AlKSe2 (I-42d), at 8 GPa; mTASK; computed bandgap 4.74 eV